## W4GaAlC2 (space group P-6m2), -1% uniaxial strain along [0001]
DFT (PBEsol) results
calculated band gap: 0.00 eV